Calculated properties

- Fe₅Co₇Si₈ in P1̄, triclinic: r2SCAN density 7.19 g/cm³, energy above competing phases 49 meV/atom, cohesive energy 5.05 eV/atom, states at Fermi level 0.20 per eV per atom
- RbFeO₂ in Pna2₁, orthorhombic: r2SCAN+U+rVV10 density 4.27 g/cm³
- DyNiGa in Pnma, orthorhombic: PBE density 8.94 g/cm³, energy above competing phases -37 meV/atom, states at Fermi level 0.64 per eV per atom
- YCo4Cu in P-3m1: r2SCAN density 7.78 g/cm³, energy above competing phases 69 meV/atom, cohesive energy 4.53 eV/atom, states at Fermi level 0.96 per eV per atom
- LiFePdF₆ in P3̄1c, trigonal: r2SCAN density 4.52 g/cm³, energy above competing phases -15 meV/atom, cohesive energy 4.09 eV/atom
- Pr₈Ru₄I₃ in R3̄m, rhombohedral: r2SCAN density 6.41 g/cm³, energy above competing phases 87 meV/atom, states at Fermi level 0.50 per eV per atom
- KPtTl in P6₃/mmc, hexagonal: PBE density 7.73 g/cm³, cohesive energy 2.90 eV/atom, states at Fermi level 0.40 per eV per atom
- KAuTe in P6̄m2, hexagonal: PBE density 6.09 g/cm³, energy above competing phases 5 meV/atom, cohesive energy 2.79 eV/atom, states at Fermi level 0.042 per eV per atom
- SiAs₂ in P4̄2₁m, tetragonal: r2SCAN+rVV10 density 4.20 g/cm³, energy above competing phases 36 meV/atom, cohesive energy 3.71 eV/atom [measured: SiAs2 (Pbam): density 4.3 g/cm³]
- KAlTiO₄ in I4̄, tetragonal: r2SCAN density 2.42 g/cm³, cohesive energy 5.95 eV/atom
- Li3Sc3Nb2C4 in R-3m: r2SCAN density 3.44 g/cm³, energy above competing phases 26 meV/atom, cohesive energy 5.54 eV/atom, states at Fermi level 0.30 per eV per atom
- CuMnTeO₆ in P1, triclinic: r2SCAN+U density 5.49 g/cm³, energy above competing phases 41 meV/atom
- Li₄TiS₄ in C2, monoclinic: r2SCAN+rVV10 density 1.96 g/cm³, energy above competing phases 81 meV/atom, cohesive energy 4.10 eV/atom
- FeIr₃ in Pm3̄m, cubic: r2SCAN density 19.05 g/cm³, cohesive energy 6.59 eV/atom, states at Fermi level 0.934 per eV per atom [measured: density 19.3 g/cm³ (chengdeite, X-ray density)]
- ScTaN₂ in P6₃/mmc, hexagonal: r2SCAN density 9.83 g/cm³, cohesive energy 7.26 eV/atom, states at Fermi level 0.007 per eV per atom
- Na₅Tl₃Fe₂O₁₀ in C2/m, monoclinic: r2SCAN+U density 6.70 g/cm³, energy above competing phases 37 meV/atom